rev-vdW-DF2 gives solid Ta(C2H6NO)2(NMe2)3 (C2H6NO has SMILES CN(C)[O-]) (molecular solid, P21/c, 4 f.u. per primitive cell) an average tantalum–oxygen bond length of 2.037 Å, an average tantalum–nitrogen bond length of 2.132 Å, a shortest intermolecular oxygen–hydrogen contact distance of 2.26 Å, a shortest intermolecular H···H distance of 2.17 Å and a shortest intermolecular oxygen–carbon contact distance of 3.15 Å.